Calculated properties

* CuSe (space group Cmcm, no. 63), r²SCAN geometry, a < b < c setting: PBEsol + Boltzmann transport with a constant relaxation time (remark: the same calculation in r2SCAN missed its lab check on Hall coefficients for a constant mean free path; a component's sign depends on the scattering that is assumed; so anisotropic that a polycrystal's value can lie far from the mean) 295 K ordinary Hall coeff. (low field, B along a, − for electrons, + for holes) -0.908 ×10⁻¹⁰ m³/C, low-field Hall coefficient R<sub>0</sub> for H ∥ b at T = 295 K 6.81 ×10⁻¹⁰ m³/C, 295 K low-field ordinary Hall coefficient (B along c, electrons negative, holes positive) 7.97 ×10⁻¹⁰ m³/C, directionally averaged low-field Hall coefficient R<sub>0</sub> at T = 295 K 4.62 ×10⁻¹⁰ m³/C
* Li-Ti co-doped wurtzite AlN with 4.17% Li and 8.33% Ti on the cation sites, unstressed single-domain crystal, disorder represented by a single Al<sub>42</sub>Ti<sub>4</sub>Li<sub>2</sub>N<sub>48</sub> quasirandom cell: LDA (remark: not checked against measurements) C<sub>11</sub> 357 GPa, C<sub>12</sub> 140 GPa, C<sub>13</sub> 120 GPa, C<sub>33</sub> 309 GPa, C<sub>44</sub> 106 GPa
* a free-standing (101) film of 8 cation layers cut from polar orthorhombic (Pca21) HfO2, polar axis c, with 1 × (F⁻ added on the positive face and H⁺ added on the negative face) per 36 Å² cell: r2SCAN+rVV10 (remark: not checked against measurements) cation Bader charge averaged over cation layer 1 (layer 1 at the positive polar face) 2.61 e, cation Bader charge averaged over cation layer 2 (layer 1 at the positive polar face) 2.66 e, cation Bader charge averaged over cation layer 3 (layer 1 at the positive polar face) 2.67 e, cation Bader charge averaged over cation layer 4 (layer 1 at the positive polar face) 2.66 e, cation Bader charge averaged over cation layer 5 (layer 1 at the positive polar face) 2.66 e, cation Bader charge averaged over cation layer 6 (layer 1 at the positive polar face) 2.66 e
* NEt3 adsorbed on Si(100)-(2×1), with one Cl on each dimer atom, molecular adsorption, coverage 0.85 nm⁻²: r2SCAN+rVV10 slab deformation energy 0.00 eV, distortion energy of the adsorbate, E<sub>dist</sub>,ads 0.02 eV, interaction energy between the deformed adsorbate and the deformed surface -0.45 eV, non-local dispersion part of the adsorption energy -0.31 eV